At the HSE level, a neutral H interstitial in SrYGa in P4/nmm (24-atom cell) (remark: doubtful: the cells may differ in a second way, such as a distortion that only some of them made, so their differences needn't come from the stated change) shows a N(E) within ~0.4 eV of EF of 0.296 states/eV per atom.